Calculated properties

[PET-OMat-S (machine-learned potential)] tantalum molybdenum oxide Ta2MoO8 (space group Cmm2), [010]–[001] shear strain: +2.25%: shearing stress (τ) = 1.156 GPa
[r2SCAN meta-GGA] Ag5Pd3Al intermetallic (space group Imm2): mean atomic volume = 16 Å3/atom
[SevenNet-l3i5 (machine-learned potential)] Zr6TiV3Ag2 intermetallic (space group Pmm2): mean atomic volume = 19 Å3/atom
[r2SCAN meta-GGA] Zr2Ir2Cu intermetallic (space group C2/c) (remark: doubtful): a = 9.620 Å, unit cell dimension b = 5.355 Å, lattice parameter c = 6.957 Å
[r2SCAN-L] tantalum carbide Ta5C6 (space group Cmmm) (remark: doubtful: it includes the strain energy of another functional's geometry): formation energy from the elements = -0.3 eV per atom
[DFT-LDA] triclinic CaGe2O5: calculated lowest direct bandgap = 2.689 eV
[r2SCAN meta-GGA] Ni2AuAl intermetallic (space group P4/mmm): wavenumber of the lowest-lying optical phonon at the Brillouin zone centre (negative if imaginary) = 126.0 cm⁻¹
[SevenNet-0 (machine-learned potential)] Ta7Mo (space group P4/mmm): bulk modulus = 205 GPa
[r2SCAN meta-GGA] barium silver gold oxide Ba4AgAuO6 (space group Cmcm), under 20 GPa: calculated lowest direct bandgap = 2.019 eV
[DFT-LDA] rubidium magnesium chromium fluoride RbMgCrF6 (space group P312) (remark: doubtful: it includes the strain energy of another functional's geometry): formation energy from the elements = -3.2 eV per atom
[DFT (PBEsol)] zinc sulfide ZnS (space group P6_3mc), under 5 GPa: electron effective mass = 0.18 m0 [experimental value: ZnS (hexagonal (C6v)) at ambient pressure: electron mass 0.28 m_e (single crystal)]
[PET-MAD-S 1.6 (machine-learned potential)] Zn5Hg3S7Se (space group P3m1): formation energy from the elements = -0.7 eV per atom
[MACE-MPA-0+D3(BJ) (machine-learned potential)] HgPbBaO2Br2 (space group Cm): bulk modulus = 35 GPa
[optB88-vdW] AgPd2Zn intermetallic (space group Fm-3m), initially in the Fm-3m phase: formation energy from the elements = -0.3 eV per atom
[DFT-LDA] GeH3Cl (space group Cmc2_1), biaxial ε_∥ = -1%, (001) plane: calculated lowest direct bandgap = 4.494 eV
[MACE-MPA-0 (machine-learned potential)] Mg2CuPt2MnTi2 (space group P-4m2): G_Hill = 41.51 GPa, Hill-averaged Young's modulus = 111.9 GPa, stiffness matrix element C11 = 207.2 GPa, stiffness matrix element C12 = 47.30 GPa, stiffness matrix element C13 = 112.5 GPa, stiffness matrix element C33 = 142.8 GPa